Calculated properties

- Hf3OZr (Pm-3m, #221): LDA density of states N(E) averaged over approximately EF ± 0.2 eV 0.660 states/eV per atom
- LaRhSc (P4/nmm, #129): PET-MAD-S 1.6 (machine-learned potential) (remark: doubtful: it relaxed to a cell whose proportions differ from the given one's by over 8%) single-crystal elastic constant C44 0.77 GPa, Poisson's ratio (Hill) 0.459